When tetragonal GaTiSbO₆ [P4₂nm] is calculated with r2SCAN (remark: signs depend on the cell's orientation), the ions' part of the Pockels coefficient (r33) is -1.48 pm/V, the ions' part of the Pockels coefficient (r51) is 0.23 pm/V and the ions' part of the Pockels coefficient (r13) is -0.01 pm/V.
When tetragonal Zn₃BeO₄ [I-42m] is calculated with r2SCAN (remark: signs depend on the cell's orientation), the ions' part of the Pockels coefficient (r63) is -0.67 pm/V and the ions' part of the Pockels coefficient (r41) is -0.58 pm/V.